Computed values

At the r2SCAN ΔSCF level, an O atom (neighbours Ga at 1.87 Å (which has 4 O), Zn at 2.01 Å (4 O), In at 2.20 Å (5 O); 3.89 Å from the defect) at an O vacancy holding one H (charge -1; as H on metal; the missing O was bonded to 3 In and 1 Ga; nearest metals Ga at 2.0 Å, In at 2.2 Å, In at 2.3 Å, In at 2.7 Å and In at 3.0 Å) in InGaZnO4 (amorphous, low density, 5.53 g/cm³) (remark: not checked against measurements; a learned potential made the glass; metals trap two of the electrons, and in HSE06 such forms are almost never as stable as charge +1; without the cell's charged background, about 0.2 eV higher per unit of positive charge) shows a core-level O 1s binding-energy shift (relative to its element's mean in the defect-free film) of -0.13 eV. According to r2SCAN+rVV10, the etch step (*O)Si(CH3)3 + HCl(g) → (*O)SiCl(CH3)2 + CH4(g) (HCl replacing CH3) on trimethylsilyl-passivated SiO2 (101) surface (α-cristobalite model) with 2.4 ≡Si-O-SiMe3 and 2.4 OH per nm² (lateral cell area of 1.63 nm²) has a Bader charge of the reacting Si atom at the transition state of 2.98 e, a Bader charge of the reacting C atom at the transition state of -0.44 e, a Bader charge of the reacting Cl atom at the transition state of -0.71 e and a Bader charge of the reacting H atom at the transition state of 0.17 e. At the transition-state theory on ωB97M-V//r2SCAN+rVV10 level, (cyclopentadienyl)tris(dimethylamido)hafnium adsorbed on a full inhibitor layer of isopropanol (bound by iPrOH + OH* → C3H7O* + H2O; 5.0 per nm²), less one molecule per cell, on amorphous HfO2 with 6.7 OH per nm² (1.19 nm² cell) (remark: not checked against measurements; one patch of a glass that a learned potential made; with estimated vibrations) shows a log10 of the rate constant of molecular desorption in s⁻¹ (150 °C) of 10.8 and a log10 of the rate constant of molecular desorption in s⁻¹ (250 °C) of 12.4. According to r2SCAN+rVV10, HCl adsorbed on bare Ru(0001) (coverage 0.99 per nm², intact) (remark: at best metastable, as a reacted form is lower in r2SCAN+rVV10) has a deformation energy of the surface of 0.04 eV, a deformation energy of the adsorbate of 0.00 eV, an interaction energy of the deformed adsorbate and surface of -0.50 eV, a nonlocal dispersion term of the adsorption energy of -0.20 eV, a zero-point energy change on adsorption of 0.03 eV and a highest harmonic wavenumber of the adsorbate of 2745 cm-1.